Simulation summary

Within r2SCAN+rVV10, 1T-MnO2 [P-3m1] is found to have a ρ of 4.64 g/cc and a cohesive energy Ec of 5.04 eV per atom. Experiment gives MnO2 (phase not stated) a density of 4.9 g/cm³ (298 K) and a cohesive energy of 1299.1 kJ/mol (298 K). ScIn2 [Cmmm, No. 65] was studied in r²SCAN, where its heat of formation equals -0.5 eV per atom.